Simulation summary

BN (boron nitride) (P-6m2, No. 187); rev-vdW-DF2; E_form: -1.4 eV per atom; vs experiment: BN (hexagonal, P63/mmc): formation enthalpy -254.4 kJ/mol (298 K)
LaIrSi3 (I4mm); revPBE (remark: doubtful: it includes the strain energy of another functional's geometry); E_form: -0.8 eV per atom